revTPSS run on HfZrC2 [P-6m2, #187] (remark: doubtful: it includes the strain energy of another functional's geometry) finished: configurational energy (P63/mmc ordering taken as zero) = 5.926 meV/atom
HSE run on Y2AsSb [P-6m2, #187] (remark: doubtful: it includes the strain energy of another functional's geometry) finished: configurational energy (P63/mmc ordering taken as zero) = 36.35 meV/atom
DFT-LDA run on Sc2GeTe [P3m1, #156], P3m1-type order, 25% pairs of dissimilar atoms (remark: doubtful: it includes the strain energy of another functional's geometry) finished: configurational energy (P63/mmc ordering taken as zero) = 136.5 meV/atom
SCAN run on LiTaO2 [P3m1], P3m1 order with 38% unlike pairs (remark: doubtful: it includes the strain energy of another functional's geometry) finished: configurational energy (P63/mmc ordering taken as zero) = 309.8 meV/atom
HISS run on ZnMoN2 [P-6m2, #187] (remark: doubtful: it includes the strain energy of another functional's geometry) finished: configurational energy (P63/mmc ordering taken as zero) = 451.9 meV/atom
SevenNet-l3i5 (machine-learned potential) run on LiVTe2 [P3m1] finished: configurational energy (P63/mmc ordering taken as zero) = 45.93 meV/atom